Within r²SCAN+rVV10, a film of hexagonal niobium nitride (10-10) on orthorhombic GeAsSe (001) (remark: this method failed a lab check: work of separation) is found to have a work of separation of 0.32 J/m². Within r²SCAN+rVV10, a film of tetragonal tungsten disilicide (001) on cubic lead titanate (100) is found to have a shortest distance across of 1.67 Å and an interface dipole of 0.86 eV.